When the gas-phase protolysis Ti(CH3)2Cp2 + N2H4 → Ti(NH2NH)(CH3)Cp2 + CH4 is calculated with ωB97M-V//ωB97X-D3(BJ), the quantum tunnelling correction factor at 100 °C from the Eckart model for the highest transition state is 8.2, the quantum tunnelling correction factor at 200 °C from the Eckart model for the highest transition state is 3, the quantum tunnelling correction factor at 300 °C from the Eckart model for the highest transition state is 2 and the quantum tunnelling correction factor at 400 °C from the Eckart model for the highest transition state is 1.7.
We ran ωB97M-V//ωB97X-D3(BJ) on the homogeneous gas-phase protolytic reaction between Sn(CH3)4 and HCOOH producing Sn(HCOO)(CH3)3 and CH4 and found that its quantum tunnelling correction factor at 100 °C from the Eckart model for the highest transition state is 2.8, its quantum tunnelling correction factor at 200 °C from the Eckart model for the highest transition state is 1.8, its quantum tunnelling correction factor at 300 °C from the Eckart model for the highest transition state is 1.5 and its quantum tunnelling correction factor at 400 °C from the Eckart model for the highest transition state is 1.3.
When the silylation Co(acac)2 + SiHCl3 → Co(SiCl3)(acac) + acacH in the gas phase (Hacac: acetylacetone (enol), acac: acetylacetonate) is calculated with ωB97M-V//ωB97X-D3(BJ), the quantum tunnelling correction factor at 100 °C from the Eckart model for the highest transition state is 1, the quantum tunnelling correction factor at 200 °C from the Eckart model for the highest transition state is 1, the quantum tunnelling correction factor at 300 °C from the Eckart model for the highest transition state is 1 and the quantum tunnelling correction factor at 400 °C from the Eckart model for the highest transition state is 1.
We ran ωB97M-V//ωB97X-D3(BJ) on the gas-phase protolysis Al(CH3O)(CH3)2 + CH3OH → Al(CH3O)2(CH3) + CH4 and found that its quantum tunnelling correction factor at 100 °C from the Eckart model for the highest transition state is 1, its quantum tunnelling correction factor at 200 °C from the Eckart model for the highest transition state is 1, its quantum tunnelling correction factor at 300 °C from the Eckart model for the highest transition state is 1 and its quantum tunnelling correction factor at 400 °C from the Eckart model for the highest transition state is 1.
We ran ωB97M-V//ωB97X-D3(BJ) on the gas-phase ligand exchange MoHCp(CO)3 + Zn(C2H5)2 → Mo(C2H5)Cp(CO)3 + ZnH(C2H5) and found that its quantum tunnelling correction factor at 100 °C from the Eckart model for the highest transition state is 1.1, its quantum tunnelling correction factor at 200 °C from the Eckart model for the highest transition state is 1, its quantum tunnelling correction factor at 300 °C from the Eckart model for the highest transition state is 1 and its quantum tunnelling correction factor at 400 °C from the Eckart model for the highest transition state is 1.
When the gas-phase oxidative addition Pt(PF3)3 + HI → PtHI(PF3)3 is calculated with ωB97M-V//ωB97X-D3(BJ), the quantum tunnelling correction factor at 100 °C from the Eckart model for the highest transition state is 1, the quantum tunnelling correction factor at 200 °C from the Eckart model for the highest transition state is 1, the quantum tunnelling correction factor at 300 °C from the Eckart model for the highest transition state is 1 and the quantum tunnelling correction factor at 400 °C from the Eckart model for the highest transition state is 1.
When the gas-phase silylation Co(Me-amd)2 + Si2H6 → Co(Me-amd)(SiH3) + SiH3N(C(CH3)(NCH3))(CH3) (Me-amd: N,N'-dimethylacetamidinate) is calculated with ωB97M-V//ωB97X-D3(BJ), the quantum tunnelling correction factor at 100 °C from the Eckart model for the highest transition state is 1, the quantum tunnelling correction factor at 200 °C from the Eckart model for the highest transition state is 1, the quantum tunnelling correction factor at 300 °C from the Eckart model for the highest transition state is 1 and the quantum tunnelling correction factor at 400 °C from the Eckart model for the highest transition state is 1.
We ran ωB97M-V//ωB97X-D3(BJ) on the homogeneous gas-phase protolytic reaction between Hf(CH3O)(NH2)3 and NH3 producing Hf(NH2)4 and CH3OH and found that its quantum tunnelling correction factor at 100 °C from the Eckart model for the highest transition state is 1, its quantum tunnelling correction factor at 200 °C from the Eckart model for the highest transition state is 1, its quantum tunnelling correction factor at 300 °C from the Eckart model for the highest transition state is 1 and its quantum tunnelling correction factor at 400 °C from the Eckart model for the highest transition state is 1.